First-principles data

PET-MAD-S 1.6 (machine-learned potential) gives Pd9AlIn2 (space group Immm) ((001)-plane biaxial strain: +2.4%) a strain-induced change in total energy of 8.661 meV per atom and a mean biaxial stress (tension positive) of 3.449 GPa.
r²SCAN gives CsRb2MgBr5 (space group Immm) ((100)-plane biaxial strain: +1.5%) a strain-induced change in total energy of 1.866 meV per atom and a mean biaxial stress (tension positive) of 0.512 GPa.
PET-OMat-S (machine-learned potential) gives CrSbF6 (space group R-3) (shear strain of +3% between the [1-100] and [0001] directions) a strain-induced change in total energy of 1.036 meV per atom and a shearing stress of 0.814 GPa.
CHGNet 0.3.0+D3(BJ) (machine-learned potential) predicts that As2SSe2 (space group R-3m) ((0001)-plane biaxial strain: +1.5%) has a strain-induced change in total energy of 1.327 meV per atom and a mean biaxial stress (tension positive) of 0.574 GPa.
r2SCAN+D3(BJ)-ATM predicts that Rb3CuI2 (space group Immm) (+1.5% biaxial strain in the (001) plane) has a strain-induced change in total energy of 1.213 meV per atom and a mean biaxial stress (tension positive) of 0.267 GPa.
PET-OMat-S (machine-learned potential) gives HfRhNiCu (space group Pmmm) ((001)-plane biaxial strain: +1.6%) a strain-induced change in total energy of 6.367 meV per atom and a mean biaxial stress (tension positive) of 4.296 GPa.
HSE gives RuPtO4 (space group Cmmm) ((001)-plane biaxial strain: +1.2%) a strain-induced change in total energy of 4.228 meV per atom and a mean biaxial stress (tension positive) of 5.345 GPa.
rigid-ion Morse (force field) gives Mg3ZnO4 (space group P3m1) ((0001)-plane biaxial strain: +1.5%) a strain-induced change in total energy of 3.252 meV per atom and a mean biaxial stress (tension positive) of 2.853 GPa.
CHGNet 0.3.0 (machine-learned potential) gives LiSrP (space group P-6m2) ((11-20)-plane biaxial strain: +1.2%) a strain-induced change in total energy of 1.145 meV per atom and a mean biaxial stress (tension positive) of 0.700 GPa.
DFT-LDA gives CaSr3S4 (space group P4/mmm) (-1.5% biaxial strain in the (100) plane) a strain-induced change in total energy of 4.359 meV per atom and a mean biaxial stress (tension positive) of -1.909 GPa.
r²SCAN gives Ag2HgGeSSe3 (space group Cm) (+1% biaxial (001) strain at constant perpendicular cell length) a strain-induced change in total energy of 1.613 meV per atom and a mean biaxial stress (tension positive) of 0.991 GPa.
GGA-PBEsol gives Cu2O (space group Pn-3m) (+0.75% uniaxial strain along [111]) a strain-induced change in total energy of 0.026 meV per atom and a uniaxial normal stress (compression negative) of 0.086 GPa.